Computed values

With mBEEF, we obtain for InSbF6 [R-3] a ΔEf of -2.41 eV per atom.

With r²SCAN, we obtain for K2HgGeSe4 [I-42m] a ΔEf of -0.83 eV per atom.

With PBEsol+D3(BJ), we obtain for C10H4F2O2Se [Pnma] (remark: doubtful: it includes the strain energy of another functional's geometry) a ΔEf of -0.23 eV per atom.

Calculations on ordered Ba0.8Sr0.2O [I4/m] with rSCAN yield a ΔEf of -2.83 eV per atom.

Calculations on InAlCdS2Te2 [C2] with r²SCAN yield a ΔEf of -0.74 eV per atom.

With HSE, we obtain for KLuTe2 [R-3m] (remark: doubtful: it includes the strain energy of another functional's geometry) a ΔEf of -1.54 eV per atom.

With SevenNet-l3i5 (machine-learned potential), we obtain for In2Cu2NiAuTi2 [P-4m2] a ΔEf of -0.26 eV per atom.

Calculations on Nb2Mo5 [C2/m] with HSE yield a ΔEf of -0.11 eV per atom.

Calculations on VSn2O6 [P42/mnm] with r²SCAN (remark: not the ground state) yield a ΔEf of -2.13 eV per atom.

With rVV10, we obtain for CoFe3Ir4Sr8 [R3m] (remark: doubtful: it includes the strain energy of another functional's geometry) a ΔEf of -0.12 eV per atom.

Calculations on AgRbC2N2 [R-3m] with PET-MAD-S 1.6 (machine-learned potential) yield a ΔEf of -0.07 eV per atom.

Calculations on Ti3SSe2Te3 [P3m1] with rev-vdW-DF2 yield a ΔEf of -0.98 eV per atom.

Calculations on IrCa8 [Fm-3m] with HSE (remark: doubtful: it includes the strain energy of another functional's geometry) yield a ΔEf of -0.12 eV per atom.

With r²SCAN, we obtain for Ti2MoRuN4 [P-6m2] a ΔEf of -0.81 eV per atom.

Calculations on La4PS7 [P-4m2] with GGA-PBEsol yield a ΔEf of -1.80 eV per atom.

Calculations on Tl2SrAs2 [R-3m] with HSE (remark: doubtful: it includes the strain energy of another functional's geometry) yield a ΔEf of -0.49 eV per atom.

Calculations on ZrLa [Pm-3m] with r2SCAN+SOC yield a ΔEf of 0.32 eV per atom.

Calculations on Ni6Pd [R-3m] with r²SCAN yield a ΔEf of 0.06 eV per atom.

Calculations on Au7CoSi2 [I4/mmm] with GGA-PBEsol (remark: doubtful) yield a ΔEf of 0.08 eV per atom.

With vdW-DF2, we obtain for AlCu3Ir4 [I4/mmm] a ΔEf of -0.11 eV per atom.

Calculations on GaPt6Cr [P4/mmm] with MACE-MPA-0 (machine-learned potential) yield a ΔEf of -0.35 eV per atom.

Calculations on PtIrGdCa [Amm2] with GGA-PBEsol yield a ΔEf of -0.69 eV per atom.

With r2SCAN+D3(BJ), we obtain for Bi4Cu2Ba [Cmmm] a ΔEf of -0.09 eV per atom.

Calculations on Y2La4C3Se3 [C2/m] with r²SCAN yield a ΔEf of -1.30 eV per atom.